Cs2SiZn [Cmcm], neutral cesium vacancy defect (Vac_Cs), 32-atom cell, μi = μi(pure element); PET-OMat-S (machine-learned potential); formation energy: 0.32 eV
In3GaAl3P7 [Cm], neutral P vacancy (site 7 of 7), 42-atom cell; r2SCAN (remark: doubtful: the moment doesn't fit the electron count, so bands are partly filled on this k-mesh); net spin moment of the cell: 0.875 μB; largest spin moment on one atom: 0.068 μB
(001) AgS2Y surface [P-421m], film thickness 8.2 Å; PBEsol; surface energy: 0.54 J/m2
Lu2SiO5 [P21/c], Li substituting for Si, 1 in 4; r²SCAN+rVV10; substitution energy: 9.49 eV
(001) ordered Zr0.5Ti0.5O2 surface [C2/m], film thickness 21.7 Å; PBEsol; surface energy: 1.30 J/m2
Ge3Sn3Pb2 [C2]; PBEsol (remark: doubtful: the cell and its end members may not have kept one structure); energy of mixing from Ge3Sn5 and Ge3Pb5 in the Fmm2 structure: 9.838 meV/atom
ScMn2Al5 [I4/mmm], (100) surface, 3.9 Å film; PBEsol; work function: 4.14 eV
Ti2Pd2AlSb [I-42d], (110) surface, 6.4 Å film; r2SCAN; surface energy: 1.75 J/m2
(10-11) AlB2-type B2Ti surface, film thickness 12.1 Å; LDA; work function: 4.88 eV; vs experiment: B2Ti (P6/mmm): work function = 4.1 eV (298 K)
NbSn3S8 [C2/m]; HSE06+D3(BJ); computed band gap: 0.00 eV
ordered In0.2Ga0.8As0.4Sb0.6 [I-4m2]; PBEsol; shear modulus (Hill average): 29.23 GPa; Young's modulus (Hill average): 74.37 GPa; elastic constant C11: 95.98 GPa; elastic constant C12: 26.76 GPa; elastic constant C13: 40.29 GPa; elastic constant C33: 83.29 GPa
ZnGaSnSb3 [Imm2]; SevenNet-0 (machine-learned potential) (remark: without LO-TO splitting); highest zone-center phonon frequency: 173 cm-1
(110) Al2Ir3Mo surface [P4/mmm], film thickness 6.1 Å; HSE06; work function: 4.85 eV
AuSc4Zn3 [P4/mmm], lithium-for-zinc substitution (Li_Zn) (site 3 of 3), site fraction 1/12; HSE06; density of states within about 0.4 eV of the Fermi level: 0.452 states/eV per atom
(11-20) MoNbTi surface [P3m1], film thickness 4.5 Å; optB88-vdW; density of states within about 0.2 eV of the Fermi level: 1.502 states/eV per atom
ordered Ga0.25Al0.75As [I-42m], mercury-for-aluminum substitution (Hg_Al) (site 1 of 2), site fraction 1/12; SevenNet-l3i5 (machine-learned potential); substitution energy: 1.39 eV
Li2O3Re [R-3c], neutral native lithium interstitial (Li_i), 48-atom simulation cell; r2SCAN (remark: doubtful); density of states within about 0.4 eV of the Fermi level: 0.137 states/eV per atom; spin polarisation near the Fermi level: -60.13 %; net spin moment of the cell: 17 μB; largest spin moment on one atom: 1.680 μB
ordered Sc0.75In0.25N [Pmmn], titanium-for-scandium substitution (Ti_Sc) (site 2 of 3), site fraction 1/12; LDA; computed widest gap near the Fermi level: 0.366 eV; computed gap between filled and empty levels: 0.000 eV
Ca2IrLaSr [P4/mmm], neutral calcium vacancy defect (Vac_Ca) (site 2 of 2), 30-atom cell, μi = μi(pure element); PBEsol; formation energy: 1.33 eV
Ag5InSn2 [I4/mmm]; BEEF-vdW; density of states within about 0.4 eV of the Fermi level: 0.326 states/eV per atom
ordered FeTe0.5Se0.5S [Pm]; PBEsol; computed band gap: 0.00 eV
As2BaHf [C2/m]; PBEsol; elastic Debye temperature: 258.7 K
AgBr4CuZn [P222]; BLYP; mean electron effective mass: 0.27 m_e
Cs2O3Zr [Cmcm], neutral native oxygen interstitial (O_i), 36-atom cell, μi = μi(pure element); PBEsol; formation energy: -0.15 eV